Computed values

tetragonal CsHgCl3 [#123] was studied in HSE06, where its calculated E_g^dir equals 3.86 eV.